DFT results

Task: estimate the r2SCAN result for the orthorhombic Nb2P5(100) surface (space group Pnma, no. 62) (P termination above P).
Answer: directionally averaged tensile surface stress 2.9 N/m